Pd4Au3Sn(100) slab (I4/mmm, #139), 8.4 Å slab
functional: rev-vdW-DF2
remark: doubtful: it includes the strain energy of another functional's geometry
surface energy: 1.4 J/m²

ordered Ga0.2Al0.8P0.2Sb0.8(100) slab (Imm2, #44), 6.4 Å slab
functional: HSE
surface energy: 0.7 J/m²

ordered Hg0.5Zn0.5Se(010) slab (Cm, #8), 10.3 Å slab
functional: HISS
remark: doubtful: it includes the strain energy of another functional's geometry
surface energy: 0.3 J/m²

Zn3Al(110) slab (P4/mmm, #123), 5.9 Å slab
functional: MACE-MPA-0 (machine-learned potential)
surface energy: 0.8 J/m²

Sc4FeTe(001) slab (C2/c, #15), 10.1 Å slab
functional: r²SCAN+rVV10
remark: doubtful: it includes the strain energy of another functional's geometry
surface energy: 1.5 J/m²

SrYO (C2/m), (001) surface, 7.8 Å film
functional: r²SCAN
surface energy: 0.7 J/m²

YHf4Ru5(110) slab (P4/mmm, #123), 4.6 Å slab
functional: LDA
remark: doubtful: it includes the strain energy of another functional's geometry
surface energy: 2.5 J/m²

CoGa2Al6(001) slab (Immm, #71), 12.4 Å slab
functional: HSE
remark: doubtful: it includes the strain energy of another functional's geometry
surface energy: 1.0 J/m²

Mg2Cd3S4Se (Imm2), (100) surface, 8.2 Å film
functional: HSE
surface energy: 0.5 J/m²

Pt4Ag(100) slab (C2/m, #12), 12.2 Å slab
functional: vdW-DF-cx
remark: doubtful: it includes the strain energy of another functional's geometry
surface energy: 2.4 J/m²

Lu2Pt(010) slab (Pnma, #62), 9.2 Å slab
functional: GGA-PBEsol
surface energy: 1.3 J/m²

Au9Sn (C2/m), (010) surface, 8.3 Å film
functional: r²SCAN
surface energy: 0.9 J/m²

delafossite PdCoO2(11-20) slab (R-3m, #166), 7.0 Å slab
functional: PET-OMat-S (machine-learned potential)
surface energy: 1.2 J/m²

MgPtSn (P-62m), (10-10) surface, 4.3 Å film
functional: r²SCAN+D3(BJ)
surface energy: 1.3 J/m²

Pd2AuSi4(10-11) slab (R-3m, #166), 10.0 Å slab
functional: HSE
remark: doubtful: it includes the strain energy of another functional's geometry
surface energy: 0.9 J/m²

GaAl2P2Sb (Cm), (010) surface, 4.0 Å film
functional: HSE
surface energy: 0.6 J/m²

Ag6Al (I4/mmm), (101) surface, 8.7 Å film
functional: r²SCAN+SOC
remark: doubtful: it includes the strain energy of another functional's geometry
surface energy: 1.1 J/m²

FeNi2(10-10) slab (P-62m, #189), 17.6 Å slab
functional: MS-PBEl
remark: doubtful: it includes the strain energy of another functional's geometry
surface energy: 2.2 J/m²

Cs2Al2P2S(110) slab (C2/m, #12), 11.2 Å slab
functional: TM
remark: doubtful: it includes the strain energy of another functional's geometry
surface energy: 0.4 J/m²

GaGe2Sb(110) slab (I-42d, #122), 8.4 Å slab
functional: LDA
remark: doubtful: it includes the strain energy of another functional's geometry
surface energy: 0.9 J/m²

YIrZn(100) slab (Cmcm, #63), 8.3 Å slab
functional: HSE
remark: doubtful: it includes the strain energy of another functional's geometry
surface energy: 1.4 J/m²

Ti2CSb(10-10) slab (P63/mmc, #194), 5.6 Å slab
functional: r²SCAN+SOC
remark: doubtful: it includes the strain energy of another functional's geometry
surface energy: 2.2 J/m²

Y4RuPt3 (P4/mmm), (110) surface, 12.1 Å film
functional: GGA-PBEsol
surface energy: 1.3 J/m²

MnFe (P-6m2), (11-20) surface, 7.3 Å film
functional: GGA-PBEsol
remark: doubtful
surface energy: 3.5 J/m²